DFT results

band alignment (HSE06, as a correction to r2SCAN+rVV10) run on beta-NaFeO2-type ZnGeN2(010) slab, against: GaN finished: barrier height for electron injection from GaN (HSE06) = -0.36 eV, hole barrier height Φh from GaN (HSE06) = 0.41 eV, lowest carrier injection barrier from GaN calculated with the HSE06 hybrid functional = -0.36 eV
band alignment (HSE06, as a correction to r2SCAN) run on weberite Ca2Sb2O7(010) slab, against: GaN (remark: a learned potential puts a cut that couldn't be used 0.31 J/m² lower) finished: barrier height for electron injection from GaN (HSE06) = 1.05 eV, hole barrier height Φh from GaN (HSE06) = -0.40 eV, lowest carrier injection barrier from GaN calculated with the HSE06 hybrid functional = -0.40 eV